Calculated properties

Task: estimate the r2SCAN result for the (110) face of pyrite-type tin dioxide (O termination above Sn2O2, from the bulk band edges).
Answer: conduction band minimum below the vacuum level 5.93 eV
In the lab, SnO2 (P42/mnm) shows an electron affinity of 4.8 eV.

Q: What does r2SCAN give for the (10-10) face of Na2MgSn (space group #194) (half a plane of Mg termination above Na2Sn)?
A: The mean of the two principal surface stresses (tension positive) is 0.4 N/m.